First-principles data

BaRhIn₃Sn [Pmma, no. 51] by r2SCAN => heat of formation -0.52 eV/atom
SrAg2GeS4 [I222] by r2SCAN => heat of formation -0.89 eV/atom